gas-phase dissociative ionization e⁻ + CH2=C=O → CHCO + H⁺ + 2 e⁻, parent molecule: ketene; PBE0-D3(BJ)//ωB97X-D3(BJ); thermochemical threshold at 0 K: 18.03 eV
gas-phase ion-pair formation e⁻ + BMe3(NMe3) → BMe2(NMe3)⁺ + CH3⁻ + e⁻; r2SCAN-D4//ωB97X-D3(BJ) (remark: not checked against measurements); thermochemical threshold at 0 K: 8.13 eV
gas-phase dissociative ionization e⁻ + Me2S2 → SMe⁺ + SMe + 2 e⁻, parent molecule: dimethyl disulfide; PBE0-D3(BJ)//ωB97X-D3(BJ) (remark: not checked against measurements); thermochemical threshold at 0 K: 11.82 eV
Cl atom elimination from AlCl₂(SH) upon gas-phase electron capture to leave the AlCl(SH)⁻ anion; CCSD(T)//ωB97X-D3(BJ) (remark: not checked against measurements); thermochemical threshold at 0 K: 2.82 eV